First-principles data

Compound & Symmetry & System & Functional & Remark & Result & experiment \\
\hline
trigonal TaN & P-3m1, #164 & O_N defect, under -1.5% of biaxial strain in the (0001) plane, 1 in 18 & DFT-PBEsol & - & density of states within about 0.4 eV of the Fermi level 0.247 states/eV per atom & - \\
tetragonal AgAl & P4/mmm, #123 & - & DFT-PBE & - & density 6.582 g/cm³; mean distance to the nearest neighbour 2.881 Å; mean distance from Ag to its 12 nearest neighbours 2.887 Å; mean distance from Al to its 12 nearest neighbours 2.887 Å & - \\
Al2O3 & R-3 & (11-20) surface, 9.6 Å film & PBE0@PBE & - & calculated band gap 6.23 eV & bulk Al2O3 (phase not stated): band gap = 8.7 eV (approximate value) \\
monoclinic MoNbS₄ & C2/m, #12 & - & DFT-PBE & doubtful: it includes the strain energy of another functional's geometry & formation energy -1.00 eV per atom & - \\
HgZn3S4 & Cm & (010) surface, 5.8 Å film & LAK & - & electron affinity 3.66 eV & - \\
monoclinic Ag₂Pt₂Mo₃W & Pm, #6 & - & SevenNet-0 (machine-learned potential) & - & bulk modulus 188 GPa & - \\
HInO2 & Pmn21 & (100) surface, 6.6 Å film & DFT-PBEsol & - & electron affinity 5.03 eV & - \\
trigonal Al₂GaN₃ & P3m1, #156 & Cd_Ga defect, 1 in 4 & RPBE & doubtful: it includes the strain energy of another functional's geometry & substitution energy 3.65 eV & - \\